Simulation summary

At the r²SCAN level, a substitutional titanium impurity at the zirconium site in monoclinic ZrO2 (P21/c) (charge 0, atom: O with 3 Zr at 2.13 to 2.22 Å and 1 Ti at 2.33 Å, 2.3 Å from the defect) shows a ground-state Bader charge of O of -1.33 e and a change in O Bader charge relative to the perfect crystal of 0.03 e.
According to HISS + transition-state theory with r2SCAN prefactors, an O vacancy in amorphous In-Ga-Zn oxide (In:Ga:Zn = 10:1:1) (177-atom sample no. 7) (remark: a learned potential made the glass; not checked against measurements; the highest saddle's energy is only estimated; corrected for the glass's own relaxation) has a lg(D / cm² s⁻¹) at 100 °C for q = +2 of -19.3, a lg(D / cm² s⁻¹) at 200 °C for q = +2 of -15.5, a lg(D / cm² s⁻¹) at 300 °C for q = +2 of -13.1 and a lg(D / cm² s⁻¹) at 400 °C for q = +2 of -11.5.
At the PBE0-D3(BJ)//ωB97X-D3(BJ) level, the gas-phase dissociative ionization e⁻ + Rh(hfac)(cod) → Rh(hfac)⁺ + cod + 2 e⁻ (cod: 1,5-cyclooctadiene, hfac: hexafluoroacetylacetonato) (remark: not checked against measurements) shows a thermochemical threshold at 0 K of 11.84 eV.
At the r²SCAN level, an O atom (neighbours Ga at 1.88 Å (which has 4 O), Zn at 2.17 Å (4 O), In at 2.20 Å (6 O), In at 2.23 Å (5 O); 2.69 Å from the defect) at an O vacancy (charge +2; the missing O was bonded to 3 In and 1 Ga; nearest metals Ga at 2.1 Å, In at 2.5 Å, In at 2.5 Å, In at 2.7 Å and In at 3.3 Å) in amorphous 3:1:1 indium-gallium-zinc oxide (remark: not checked against measurements; a learned potential made the glass; without the cell's charged background, about 0.2 eV higher per unit of positive charge; with the core hole its sign may differ) shows an O 1s binding energy shift without final-state effects, relative to the O average in the defect-free film of 0.60 eV and an O 1s binding energy shift without final-state effects, relative to the same atom in the absence of the defect of 0.42 eV.
According to optB86b-vdW, an AbA CaC AcA-stacked MoS2/MoS2/WS2 heterotrilayer (bottom layer first) (stacking listed bottom to top, anions in uppercase, layers strained to a common in-plane lattice constant) (remark: not checked against measurements) has an a of 3.164 Å, an E_b per interface of 25.27 meV/Å^2, an electrostatic potential difference (vacuum above minus vacuum below) of 93.8 mV and an out-of-plane dipole moment per unit area P_2D (positive upward) of 0.831 pC/m.
According to r²SCAN, an O atom (bonded to 1 In, 1 Ga and 1 Zn; 3.39 Å from the defect) at interstitial H (charge +1; as a hydroxyl; nearest metals Ga at 2.4 Å, Zn at 2.6 Å, In at 2.6 Å, Ga at 2.7 Å and Zn at 2.9 Å) in amorphous 1:3:2 indium-gallium-zinc oxide (remark: such values missed their lab check; a learned potential made the glass) has a nuclear quadrupole coupling constant C_Q of ¹⁷O of 6.24 MHz and an electric field gradient asymmetry parameter of 0.10.
At the ωB97M-V//PBE0-D3(BJ) level, the gas-phase reaction Zn(hfac)2 → Zn(hfac) + hfac (hfac: hexafluoroacetylacetonato) (remark: not checked against measurements) shows a bond dissociation enthalpy, ΔH_298 of 434.4 kJ mol⁻¹, a Gibbs energy change on reaction at 298 K and 1 bar of 366 kJ mol⁻¹, a Gibbs energy change on reaction at 500 K and 1 bar of 317 kJ mol⁻¹ and a Gibbs energy change on reaction at 700 K and 1 bar of 269 kJ mol⁻¹.
At the r²SCAN level, an O atom (bonded to 2 In, 1 Ga and 1 Zn; 2.78 Å from the defect) at an O vacancy holding one H (charge +1; as H on metal; the missing O was bonded to 2 In, 1 Ga and 1 Zn; nearest metals In at 2.1 Å, Ga at 2.1 Å, In at 2.2 Å, Zn at 2.4 Å and Zn at 3.4 Å) in amorphous 4:1:1 indium-gallium-zinc oxide (remark: such values missed their lab check; a learned potential made the glass; the sign means little, as η is near 1) shows a nuclear quadrupole coupling constant C_Q of ¹⁷O of -2.42 MHz and an electric field gradient asymmetry parameter of 0.92.
According to PBEsol on rescaled r2SCAN geometries, an unsupported 0.81-nm-thick nanosheet with (111) faces, made of RhSi (P213) (thickness: 12 atomic layers, surfaces: nonequivalent, top termination: Rh, cut 0.81 Å above the next Si layer) (remark: this method missed its lab check on elements' work functions) has an average work function of the top and bottom surfaces of 4.90 eV.
At the HSE06 ΔSCF on r2SCAN+rVV10 geometries level, a surface O atom (bonded to 2 H and Hf; donating an H bond to O; level with the adsorbate-free surface's top heavy atom) beside reacted HfCl4 (split into Cl3Hf (on Hf and O) and Cl (on Hf)) on hydroxylated monoclinic HfO2(-111), with 2.3 terminal OH and 2.3 bridging OH per nm² (coverage 0.76 per nm²) (remark: its lab check passed, but had no case like this; other products may be lower) shows an E_B(O 1s) (adsorbate-free surface E_vac = 0, calibrated to one experimental line) of 538.73 eV and an O 1s BE shift from the substrate signal of 3.53 eV.
According to ωB97M-V//ωB97X-D3(BJ), the dissociation of Co(CO)(NO)(OH2)⁺ into Co(CO)(NO)⁺ and H2O in the gas phase (remark: not checked against measurements; unsure, as CCSD(T) disagrees; spin-contaminated) has a dissociation energy at 0 K of 1.36 eV.
At the r2SCAN+rVV10 level, anatase TiO2 with 1 Ga for Ti and 1 Ta for Ti in 8 formula units (lowest arrangement found, stress-free, space group P-42m) (remark: not checked against measurements) shows a shortest lattice parameter of 3.778 Å, an intermediate lattice parameter of 3.778 Å, a largest lattice constant of 9.669 Å, a volume per f.u. of 34.51 Å^3 and a maximum atomic offset with respect to the ideal structure of 0.06 Å.
According to PBE0-D3(BJ)//ωB97X-D3(BJ), gaseous GaH3(PMe3) (name: trihydrido(trimethylphosphine)gallium) (remark: not checked against measurements; the ion is at best metastable; a dipole-bound anion wouldn't show in this basis) has an adiabatic electron affinity (anion is a weakly bound complex of fragments) of -0.45 eV.
At the CCSD(T)//ωB97X-D3(BJ) level, Cl⁻ formation from gaseous MoClI by electron-induced ion-pair dissociation, leaving MoI⁺ (remark: not checked against measurements) shows a thermochemical threshold at 0 K of 8.08 eV.
At the scalar-relativistic MP2 level, an isolated pair of neutral Sr and La atoms (lowest electronic state found, relative to the separate atoms) (remark: not checked against measurements) shows an E_int at R = 0.35 Å of 8273.1 eV, an E_int at R = 0.4 Å of 5661.0 eV, an E_int at R = 0.45 Å of 4050.8 eV, an E_int at R = 0.6 Å of 1737.5 eV, an E_int at R = 0.7 Å of 1020.5 eV and an E_int at R = 0.8 Å of 622.6 eV.
According to r2SCAN+rVV10, the reaction Si-CH3 + H2O → Si-OH + CH4 of one molecule with one Si-CH3 bond in Si22C22O33H66 model of organosilicate glass (SiCOH) with a methyl-to-silicon ratio of 1 (a single typical 1.84 Å bond between the attacked Si (bound to 3 O, 1 C) and the leaving C (bound to 3 H, 1 Si, angles to the bond 109°, 111°, 113°)) (remark: the glass is a bond-switching model) has a ΔZPE of the pre-reaction complex (vs. free molecule + bare glass) of 0.13 eV, a transition-state ΔZPE with respect to the free molecule and the bare glass of -0.03 eV and a zero-point vibrational energy correction to ΔE_rxn (from the separated molecule and glass, by-product taken out to the gas phase) of 0.02 eV.
At the r²SCAN level, a substitutional tungsten impurity at the scandium site in cubic Sc2O3 (Ia-3) (at the 8a Wyckoff position with 6 O nearest neighbours, average distance 2.12 Å) shows a nearest-neighbour W–O distance, charge state -1 of 2.12 Å and a W displacement from the ideal lattice site, charge state -1 of 0.27 Å.
According to LAK on r2SCAN geometries, a Ga atom (bonded to 5 O; to 4 O without the defect; 3.81 Å from the defect) at an O vacancy (charge 0; the missing O was bonded to 2 Ga; nearest metals Ga at 1.3 Å, Ga at 1.6 Å, Ga at 3.0 Å, Ga at 3.5 Å and Ga at 3.7 Å) in amorphous Ga2O3 (remark: such values missed their lab check; a learned potential made the glass; includes a lasting rearrangement of the glass) has a C_Q(⁷¹Ga) of 23.7 MHz.
At the HSE06 on r2SCAN geometries level, an O atom (bonded to 2 In and 1 Ga; 2.78 Å from the defect) at interstitial H (charge -1; as H on metal; nearest metals In at 1.9 Å, In at 2.0 Å, In at 3.6 Å, In at 3.7 Å and In at 3.7 Å) in a-InGaZnO4 at a low density of 5.53 g/cm³ (remark: such values missed their lab check; a learned potential made the glass; usually not the lowest form at this charge) shows a nuclear quadrupole coupling constant C_Q of ¹⁷O of 5.73 MHz.
At the LAK on r2SCAN geometries level, an O atom (neighbours Zn at 1.99 Å (which has 4 O), Zn at 2.16 Å (5 O), In at 2.21 Å (5 O), In at 2.22 Å (6 O); 2.57 Å from the defect) with the most spin in its sphere at interstitial H (charge 0; as H on metal; nearest metals Zn at 1.7 Å, Zn at 1.7 Å, Zn at 3.3 Å, Ga at 3.4 Å and In at 3.5 Å) in amorphous 1:1:4 indium-gallium-zinc oxide (remark: a learned potential made the glass; the structure isn't a minimum in HSE06; this form is never the stable one in HSE06) shows an A_iso(¹⁷O) of -31.0 MHz, a ¹⁷O hyperfine tensor eigenvalue closest to zero of -3.0 MHz, an oxygen-17 principal hyperfine parameter A of intermediate magnitude of -3.0 MHz and a ¹⁷O hyperfine tensor eigenvalue of greatest magnitude of -88.0 MHz.
At the r²SCAN level, La dissolved interstitially in a-Si:H with 10% H (cell average, taking the minimum-energy configuration from each cell) (remark: not checked against measurements; a learned potential made the glass) shows a charge-state transition level (3+/+) referenced to the VBM of 0.07 eV.
According to r2SCAN+rVV10, the 180° domain wall on (11-20) in wurtzite MgS (the armchair inversion boundary) (remark: this method missed its lab check) has an expansion perpendicular to the domain wall of 8 pm.
At the r²SCAN level, a regular O atom near the interface of amorphous Al2O3 on β-Ga2O3(-201) (1.4 Å into the amorphous Al2O3 from interface 1, total charge +1, reaction: O-H → H on another O, sought towards the channel's middle) (remark: one path at one site in one model; only H's modes are counted; not checked against measurements) shows a ΔE_ZPE‡ (forward, H) of -0.142 eV, a ZPE correction to the forward barrier (D) of -0.100 eV, a ΔZPE‡_rev (H) of -0.140 eV, a ZPVE correction to the reverse reaction barrier with D of -0.099 eV, a ΔZPE of reaction for H of -0.002 eV and a zero-point vibrational energy (ZPVE) correction to the energy of reaction, deuterium case of -0.001 eV.
At the optB88-vdW//rev-vdW-DF2 level, cyclo-CH(O)CHCHCHCH adsorbed on Mo(111) (remark: the same calculation in rev-vdW-DF2 missed its lab check) shows a ΔE_form with H2O, CH4 and H2 gases as the energy reference of 3.67 eV.